First-principles data

* HgO (R-3): r2SCAN+rVV10 formation enthalpy -0.3 eV per atom [measured: HgO (Pnma): formation enthalpy -21.5 kcal/mol (calorimetry)]
* HoPd2Ge (Pnma): PBE formation enthalpy -0.9 eV per atom
* Ga$_6$Ni$_5$ (P4/mmm): r²SCAN formation enthalpy -0.4 eV per atom
* KTlCl2 (R-3m): r2SCAN+rVV10 formation enthalpy -1.7 eV per atom
* Bi$_2$Ir (C2/m): r²SCAN formation enthalpy 0.0 eV per atom
* Ta3Ni7Ga2 (P-3m1), no spin: r²SCAN formation enthalpy -0.3 eV per atom
* C2H3NCl4 (P21/m): r2SCAN+D4 formation enthalpy -0.2 eV per atom
* B2C2Er (P4/mbm): PBE formation enthalpy -0.4 eV per atom